{"formula": "P63/mcm Sc5Si3(10-10) grown on R-3m AgScO2(0001)", "xc": "r2SCAN+rVV10", "remark": "this method failed a lab check: work of separation", "work of separation [J/m²]": 3.07}
{"formula": "Pnnm InS(010) on P63/mmc WSe2(0001)", "xc": "r2SCAN+rVV10", "work of separation [J/m²]": 0.27, "shortest distance across [Å]": 3.47, "interface dipole [eV]": 0.32}